Formula & Case & Theory & Remark & Result \\
\hline
bare Ti(0001) & ordered monolayer of the phosphonic acid C12H27O3P (R-PO(OH)2 → RPO3H* + ½ H2, R = dodecyl), 3.37 molecules per nm², 1 per cell & BEEF-vdW on rev-vdW-DF2 geometries & not checked against measurements; r2SCAN+rVV10's magnetism here may be an artefact & work function of the uncoated surface 4.53 eV \\
amorphous In-Ga-Zn oxide (In:Ga:Zn = 3:2:1) & O atom (neighbours Ga at 1.80 Å (which has 4 O), Ga at 1.89 Å (3 O), Zn at 1.94 Å (4 O); 3.0 Å from the defect) at an O vacancy (charge 0; the missing O was bonded to 1 In, 1 Ga and 1 Zn; nearest metals Zn at 1.5 Å, Ga at 1.7 Å, In at 2.5 Å, In at 3.1 Å and Ga at 3.4 Å) & HSE06 on r2SCAN geometries & such values missed their lab check; a learned potential made the glass & quadrupole coupling C_Q of ¹⁷O 5.34 MHz; field-gradient asymmetry η 0.34 \\
Al(CH$_{3}$)/RhAl(110) adsorption system (Al/Rh-terminated, 9.9 Al/nm² preadsorbed) & supercell area of 1.01 nm² & RPBE//rev-vdW-DF2 & the same calculation in rev-vdW-DF2 missed its lab check on clean surfaces & formation energy (against Al(s), CH4(g) and H2(g)) -0.02 eV; change in adsorption energy from the clean surface (positive if weaker) 0.62 eV \\
amorphous indium-zinc oxide (5:1 In:Zn) & O atom (neighbours Zn at 2.12 Å (which has 5 O), In at 2.13 Å (5 O), In at 2.14 Å (5 O), In at 2.21 Å (5 O); 2.67 Å from the defect) at interstitial H (charge -1; as H on metal; nearest metals In at 1.9 Å, In at 1.9 Å, In at 3.2 Å, In at 3.2 Å and In at 3.5 Å) & HSE06 on r2SCAN geometries & such values missed their lab check; a learned potential made the glass; usually not the lowest form at this charge; includes a lasting rearrangement of the glass & quadrupole coupling C_Q of ¹⁷O 3.00 MHz; field-gradient asymmetry η 0.49 \\